First-principles data

We ran HSE06+D3(BJ) on AlGaSe2 [Cm] (remark: doubtful) and found that its m_e* is 0.57 m_0.
When monoclinic ZrTeS₄ [C2/m, no. 12] is calculated with DFT (LDA) (remark: doubtful), the m_e* is 0.26 m_0.
When AlNbO4 [P2/c] is calculated with DFT-PBEsol, the m_e* is 1.34 m_0.
When rhombohedral KTlPb₂Br₆ [R3, no. 146] is calculated with AM05, the m_e* is 0.60 m_0.
When YCuOSe [P4/nmm] is calculated with DFT-r2SCAN, the m_e* is 0.28 m_0.
When cubic HfAuGa [F-43m, no. 216] is calculated with DFT-PBEsol, the m_e* is 0.36 m_0.
When cubic Sr₂TlTaO₆ [Fm-3m, no. 225] is calculated with AM05, the m_e* is 0.36 m_0.
When monoclinic CuCdI₃ [C2/m, no. 12] is calculated with rVV10, the m_e* is 0.20 m_0.
When trigonal InAl₂P₂As [P3m1, no. 156] is calculated with DFT (LDA), the m_e* is 0.34 m_0.
When tetragonal NaGaPbO₄ [I-4, no. 82] is calculated with DFT-r2SCAN, the m_e* is 0.44 m_0.
When Sr4SbAs3H4 [Cm] is calculated with DFT-r2SCAN, the m_e* is 0.45 m_0.
We ran DFT-r2SCAN on cubic LiVCoAl [F-43m, no. 216] and found that its m_e* is 0.54 m_0.
We ran DFT-r2SCAN on CsRbLi4Br6 [C2/m] and found that its m_e* is 0.37 m_0.
When Sn3SbO4F3 [R3] is calculated with DFT (LDA) (remark: doubtful), the m_e* is 1.74 m_0.
When HgCd4SSe4 [R3m] is calculated with DFT-r2SCAN, the m_e* is 0.06 m_0.
We ran MS1 on monoclinic Ca₆Se₃Te₂S [C2/m, no. 12] (remark: doubtful) and found that its m_e* is 0.41 m_0.
When cubic InB₃N₄ [P-43m, no. 215] is calculated with DFT-r2SCAN, the m_e* is 0.82 m_0.
When monoclinic Ag₂HgSiS₃Se [Cm, no. 8] is calculated with SOGGA, the m_e* is 0.14 m_0.
We ran AM05 on CaCdOSe [P63mc] and found that its m_e* is 0.19 m_0.
We ran BLYP on rhombohedral CsK₂InCl₆ [R-3, no. 148] and found that its m_e* is 0.87 m_0.
When trigonal SrSnSO₆ [P312, no. 149] is calculated with DFT (LDA), the m_e* is 0.42 m_0.
When rhombohedral CaGa₂As₂O₇ [R32, no. 155] is calculated with DFT-r2SCAN, the m_e* is 1.52 m_0.
We ran DFT-PBEsol on monoclinic ordered CdAs₀.₂₅P₁.₇₅ [P2, no. 3] and found that its m_e* is 0.28 m_0.
We ran DFT-HSE06 on trigonal Be₃Hg₂ZnTe₆ [P3m1, no. 156] and found that its m_e* is 0.14 m_0.
When rhombohedral KFeF₆ [R-3m, no. 166] is calculated with DFT-PBEsol (remark: doubtful), the m_e* is 5.46 m_0.
We ran HLE17 on monoclinic ordered Sr₀.₅Ca₀.₅I₁.₅Br₀.₅ [C2/m, no. 12] and found that its m_e* is 1.30 m_0.
We ran rSCAN on cubic LiYPtSi [F-43m, no. 216] and found that its m_e* is 0.44 m_0.
When rhombohedral ordered AlP₀.₁₂₅As₀.₈₇₅ [R3m, no. 160] is calculated with DFT-PBEsol, the m_e* is 0.32 m_0.
We ran r2SCAN+rVV10 on triclinic SnSi₂P₃ [P1, no. 1] (remark: doubtful) and found that its m_e* is 0.29 m_0.
We ran DFT-r2SCAN on rhombohedral MgPb₃SnSe₅ [R3m, no. 160] and found that its m_e* is 0.24 m_0.
When monoclinic strontium gallate [P2₁/m, no. 11] is calculated with DFT-r2SCAN, the m_e* is 0.33 m_0.
We ran DFT-r2SCAN on tetragonal B₂CSe [I-42d, no. 122] and found that its m_e* is 0.34 m_0.